{"compound": "α-Al2O3", "space_group": "R-3c", "system": "Fe on Al's site, charge 0, spin 5/2, about C3 symmetry, nucleus: Al with 6 O at 1.84 to 1.97 Å, 3.22 Å from the atom with the most spin, mean of 3 alike", "method": "HSE06", "remark": "the isotropic part lacks core polarization", "isotropic ²⁷Al hyperfine coupling a [MHz]": 0.87, "axial ²⁷Al hyperfine coupling b (A∥ = a + 2b) [MHz]": 0.63}